compound & symmetry & functional & result & experiment \\
\hline
tetragonal Al1 Hf1 Zr2 & #123 & r2SCAN meta-GGA & absorption of a small sphere in water (400 to 700 nm) 13 μm²/μm³; absorption of a small sphere in water (700 to 1350 nm) 4.2 μm²/μm³ & - \\
orthorhombic F4 In1 Li1 & #60 & r2SCAN meta-GGA & elastic constant (C11) 125 GPa; elastic constant (C12) 56.0 GPa; elastic constant (C13) 63.3 GPa; elastic constant (C22) 104 GPa; elastic constant (C23) 40.8 GPa; elastic constant (C33) 121 GPa & - \\
tetragonal La1 P1 Pd2 Si1 & #107 & r2SCAN meta-GGA & resistivity times mean free path along worst axis 16.7 ×10⁻¹⁶ Ω m² & - \\
monoclinic Cr2 Se6 Tl2 V1 & #12 & r2SCAN meta-GGA & plasma frequency 1.56 eV; rms Fermi velocity 2.83 ×10⁵ m/s; resistivity times mean free path 62.7 ×10⁻¹⁶ Ω m²; lowest plasma frequency 1.26 eV; highest plasma frequency 1.74 eV; resistivity times mean free path along best axis 51.0 ×10⁻¹⁶ Ω m² & - \\
K3Ta3Si2O13 & P-62m & HSE06 hybrid DFT & calculated band gap 4.6 eV & K3Ta3Si2O13 (phase not stated): band gap = 4.1 eV (powder) \\
orthorhombic K1 O6 Sc1 Se2 & #62 & r2SCAN meta-GGA & volume 15 Å³/atom & - \\
monoclinic Ce1 Na3 Se6 U2 & #12 & r²SCAN+rVV10 & electron effective mass 0.38 m_e & - \\
Pr7BBr12 & R-3 & r²SCAN+rVV10 & nearest neighbours (Pr–B) 2.68 Å; nearest neighbours (Pr–Br) 2.97 Å & - \\
rhombohedral Be1 Bi2 K4 & #166 & r²SCAN + spin-orbit coupling & valence spin splitting 0.00 meV; valence spin splitting coefficient α 0.00 eV Å; conduction spin splitting 0.00 meV; conduction spin splitting coefficient α 0.00 eV Å & - \\
orthorhombic Au1 Sn1 Te1 & #29 & r²SCAN+rVV10 & mean Bader basin volume (Au) 24.3 Å³; mean Bader basin volume (Sn) 23.0 Å³; mean Bader basin volume (Te) 30.1 Å³ & - \\
tetragonal Fe1 Ga1 Zr4 & #124 & r2SCAN meta-GGA & volume 20 Å³/atom & - \\
CePaSi2O8 & I-4m2 & r2SCAN meta-GGA & mean Bader basin volume (Ce) 15.6 Å³; mean Bader basin volume (Pa) 15.2 Å³; mean Bader basin volume (Si) 2.9 Å³; mean Bader basin volume (O) 14.8 Å³ & - \\
orthorhombic Ga1 La4 N2 & #63 & r2SCAN meta-GGA & hydrostatic bulk modulus 66.4 GPa & - \\
orthorhombic K3 O4 Pa1 & #65 & r2SCAN meta-GGA & formation energy -2.7 eV/atom & - \\
cubic F6 In2 Mg1 Zn1 & #225 & r2SCAN meta-GGA & nearest neighbours (Mg–F) 2.03 Å; nearest neighbours (Zn–F) 2.07 Å; nearest neighbours (In–F) 2.89 Å & - \\
CaLa2Zn & P4/mmm & r2SCAN meta-GGA & formation energy -0.1 eV/atom & - \\
Au4In3Sn3 & P3m1 & r2SCAN meta-GGA & interband ε2 (0.5 eV) 111; interband ε2 (0.75 eV) 59; interband ε2 (1 eV) 46; interband ε2 (1.25 eV) 54; interband ε2 (1.5 eV) 42; interband ε2 (2 eV) 24 & - \\
trigonal Cu1 Nb1 S4 Ta1 & #156 & r²SCAN+rVV10 & quadrupole coupling size (Ta) 829 MHz; highest NQR line (Ta) 178 MHz; field gradient Vzz (Nb) -1.23 ×10²¹ V/m²; field gradient's asymmetry (Nb) 0.00; quadrupole coupling size (Nb) 9.55 MHz; highest NQR line (Nb) 1.59 MHz & - \\
tetragonal Cu1 Mg2 Pd1 & #123 & r2SCAN meta-GGA & formation energy -0.4 eV/atom & - \\
tetragonal Mn1 N1 Ni2 Pd1 & #123 & r2SCAN meta-GGA & bulk modulus 197 GPa & - \\
tetragonal Cu5 Hf1 Sc4 & #123 & r2SCAN meta-GGA & states at the Fermi level per eV per atom of its element (Sc 3d) 0.78; states at the Fermi level per eV per atom of its element (Hf 5d) 1.16; states at the Fermi level per eV per atom of its element (Cu 3d) 0.12 & - \\
hexagonal Mg1 Pt1 Y1 & #189 & r2SCAN meta-GGA & formation energy -1.0 eV/atom & - \\
tetragonal Ag2 Al1 La1 Mg1 & #119 & r2SCAN meta-GGA & resistivity times mean free path along worst axis 18.2 ×10⁻¹⁶ Ω m² & - \\
monoclinic Br1 H1 S1 Tl2 & #11 & r²SCAN+rVV10 & hole mass (along b) 0.35 m_e; hole mass (at 9° from the normal to the ab plane) 0.79 m_e; hole mass (at 9° from a) 1.6 m_e & - \\